DFT results

Sc2Cu2Sn intermetallic (Cmmm) / SevenNet-0 (machine-learned potential) (remark: without LO-TO splitting) / highest-frequency Γ mode without LO–TO splitting: 208 1/cm
La2Rh2Pd intermetallic (P4/mbm), (101) slab, slab thickness = 3.4 Å / PET-OMat-S (machine-learned potential) / E_surf: 0.84 J/m2
cobalt aluminum chloride CoAlCl6, cobalt-site germanium (Ge_Co) in a sheet, substitution level 1/4 / hybrid DFT (HSE06) (remark: doubtful: the cells may be in different spin or electronic states, so their differences needn't come from the stated change) / theoretical widest band gap in the vicinity of the Fermi level: 0.821 eV / theoretical HOMO-LUMO energy gap ΔE_HL: 0.821 eV / total spin moment per cell: 11 μ_B / largest local magnetic moment (spin contribution): 3.065 μ_B
Cs2GeP2 (Ibam), neutral vacancy on the phosphorus sublattice (V_P), simulation box of 30 atoms / DFT (r2SCAN) / total spin moment per cell: 1 μ_B / largest local magnetic moment (spin contribution): 0.163 μ_B
palladium silver oxide Pd4AgO8 (C2/m), (110) slab, slab thickness = 5.2 Å / DFT (r2SCAN) / electronic density of states near the Fermi level (within about 0.2 eV): 0.527 states/eV per atom
Y3RhSi3 (P-1), Ag substituting for Rh, 1 in 4 / r2SCAN+SOC (remark: doubtful: it includes the strain energy of another functional's geometry) / substitution energy: 1.80 eV
Ge3N4O3Y2, film with its surfaces parallel to the (100) planes, ~8 Å thick, indexed on the ordered crystal's axes, outermost N replaced by As / DFT (r2SCAN) / IP: 5.69 eV
Mg3Y4Bi intermetallic (R-3m) / DFT-PBEsol / electronic density of states near the Fermi level (within about 0.2 eV): 0.774 states/eV per atom
Cd6STe5 (C222), tellurium-site selenium (Se_Te) (site 1 of 3), substitution level 1/20 / DFT (r2SCAN) / substitution energy: -0.33 eV
MgS5SeZn5 (Pm), neutral vacancy on the sulfur sublattice (V_S) (site 2 of 5), 24-atom cell, μ_i = μ_i(pure element) / PET-OMAD-S (machine-learned potential) / formation energy: 3.74 eV
PrCd2 intermetallic, film with its surfaces parallel to the (10-10) planes, ≈9 Å thick, Cd → Li substitution at the outermost Cd sites / DFT-PBEsol / electronic density of states near the Fermi level (within about 0.2 eV): 2.657 states/eV per atom / spin polarization near the Fermi level: 74.38 % / largest local magnetic moment (spin contribution): 2.460 μ_B
ordered HfS0.5Te1.5 (C2/m) / rVV10 / electronic density of states near the Fermi level (within about 0.4 eV): 0.236 states/eV per atom